Computed values

Calculations on Pt2PdGa in P4/mmm with GGA-PBEsol yield a formation energy of -0.40 eV/atom. With vdW-DF2, we obtain for HfPdCuGa in F-43m a formation energy of -0.37 eV/atom. With r2SCAN+D3(BJ), we obtain for Al4Si4As3P in Cm a formation energy of -0.35 eV/atom. Calculations on SrCaPt2Ga4 in Amm2 with HSE (remark: doubtful: it includes the strain energy of another functional's geometry) yield a formation energy of -0.82 eV/atom.